## Ni substituting for Cu at the coincidence interface of Al-terminated θ-CuAl₂(001) with Ta-terminated WC-type TaN(0001), area per solute 1.08 nm², supercell with 3:15 surface cells, rotation angle 15°, in-plane strains in TaN of 0.1% and -3.7%
PBEsol results
remark: the same calculation in r2SCAN missed its lab check; an idealized interface, with no sites tried inside the TaN; the conductor would break within itself first; the fracture surfaces are metastable
Rice-Wang change in the work of separation per solute atom (negative if embrittling) (solute on the CuAl2 fracture surface): 0.14 eV

## Si at the coincidence interface of Cu(111) with Al-terminated wurtzite AlN(0001), one solute atom per 0.72 nm², matched at 13:9 surface cells, rotated by 13.9°, AlN strained by -2.2% and -2.2%
r2SCAN results
remark: this method missed its lab check; an idealized interface, with no sites tried inside the AlN; the conductor would break within itself first
Rice-Wang change in the work of separation per solute atom (negative if embrittling) (solute on the Cu fracture surface): -0.14 eV
change in the work of separation per area (solute on the Cu fracture surface): -0.03 J/m²